Calculated properties

- tetragonal Ge1 S2 Zn1 (P4mm, No. 99): optB88-vdW lowest zone-center optical phonon frequency (negative if imaginary) -75.48 1/cm
- rhombohedral CdInAlO4 (cadmium indium aluminum oxide) (R3m, No. 160): PBEsol+U lowest zone-center optical phonon frequency (negative if imaginary) 68.67 1/cm